{"formula": "MgFe2B2", "sg": "I4/mmm, #139", "case": "at the lattice parameters of LuFe2B2", "xc": "r2SCAN+rVV10", "density of states within about 0.2 eV of the Fermi level [states/eV per atom]": 0.477, "spin polarisation near the Fermi level [%]": -33.12, "largest spin moment on one atom [μB]": 2.021}
{"formula": "TiCuInAl", "sg": "P4mm, #99", "xc": "DFT-LDA", "density of states within about 0.2 eV of the Fermi level [states/eV per atom]": 0.579, "mean Fermi velocity [10⁵ m/s]": 3.201}
{"formula": "NbTi3C4", "sg": "Pmmm", "case": "+1.2% biaxial strain in the (001) plane", "xc": "r2SCAN+rVV10", "remark": "doubtful: the k-mesh, or the interpolation on it, may be too coarse", "density of states within about 0.2 eV of the Fermi level [states/eV per atom]": 0.225}
{"formula": "InAlO3", "sg": "Pm-3m, #221", "case": "at the lattice parameters of LaAlO3", "xc": "PW91", "density of states within about 0.2 eV of the Fermi level [states/eV per atom]": 0.277}
{"formula": "TiReS4", "sg": "P-6m2, #187", "case": "at the lattice parameters of TiReSe4", "xc": "rev-vdW-DF2", "density of states within about 0.2 eV of the Fermi level [states/eV per atom]": 0.576, "spin polarisation near the Fermi level [%]": 17.64, "largest spin moment on one atom [μB]": 0.089}
{"formula": "GaAs", "sg": "P6_3/mmc, #194", "xc": "DFT-LDA", "remark": "doubtful", "density of states within about 0.2 eV of the Fermi level [states/eV per atom]": 0.185}
{"formula": "delta-YH2", "xc": "r²SCAN", "density of states within about 0.2 eV of the Fermi level [states/eV per atom]": 0.214, "mean Fermi velocity [10⁵ m/s]": 6.754}
{"formula": "GeC", "sg": "Cm, #8", "xc": "GFN1-xTB (tight binding)", "density of states within about 0.2 eV of the Fermi level [states/eV per atom]": 0.243}